Simulation summary

According to r2SCAN+U, O8 Ti3 V1 (space group C222) has a magnetisation of 0.085 T.